DFT results

Crystal, Space group, Functional, Formation energy [eV/atom]
tetragonal B₅N₄Sb, I4̄, PET-MAD-S 1.6+D3(BJ) (machine-learned potential), -0.15
orthorhombic CoIrSi₄Ti₂Zr₂, C222, DFT (PBEsol), -0.75